{"formula": "monoclinic VTiHf₂O₈", "sg": "Pm", "case": "Ta substitutional on Hf (Ta_Hf) (site 1 of 2), 1 of 4 replaced", "xc": "r2SCAN+rVV10", "remark": "doubtful: it includes the strain energy of another functional's geometry", "substitution energy [eV]": 2.03}
{"formula": "WMoS4", "sg": "P-6m2", "case": "Nb substituting for W, 1 in 4", "xc": "GGA-PBEsol", "remark": "doubtful: it includes the strain energy of another functional's geometry", "substitution energy [eV]": -0.57}
{"formula": "trigonal ZrHf₂C₃", "sg": "P3̄m1", "case": "Cl substitutional on C (Cl_C) (next to 3 Hf and 3 Zr), 1 of 12 replaced", "xc": "GGA-PBEsol", "substitution energy [eV]": 0.24}
{"formula": "monoclinic Al₂Zn₃Pt₃", "sg": "Pm", "case": "Sn substitutional on Al (Sn_Al) (12-fold site), 1 of 8 replaced", "xc": "DFT-LDA", "remark": "doubtful: it includes the strain energy of another functional's geometry", "substitution energy [eV]": 1.96}
{"formula": "monoclinic Ga₄AsPSb₂", "sg": "Pm", "case": "S substitutional on P (S_P), 1 of 4 replaced", "xc": "DFT-LDA", "remark": "doubtful: it includes the strain energy of another functional's geometry", "substitution energy [eV]": 0.02}
{"formula": "tetragonal RhZr₂", "sg": "I4/mcm", "case": "Au substitutional on Rh (Au_Rh), 1 of 8 replaced", "xc": "DFT-LDA", "remark": "doubtful: it includes the strain energy of another functional's geometry", "substitution energy [eV]": 0.29}
{"formula": "NiAs-type BiNi", "sg": "P6₃/mmc", "case": "As substitutional on Bi (As_Bi), 1 of 16 replaced", "xc": "PET-MAD-S 1.6 (machine-learned potential)", "substitution energy [eV]": -0.26}
{"formula": "YSc5N6", "sg": "P2/m", "case": "Al substituting for Sc (site 1 of 3), 1 in 10", "xc": "PET-MAD-S 1.6 (machine-learned potential)", "substitution energy [eV]": 2.29}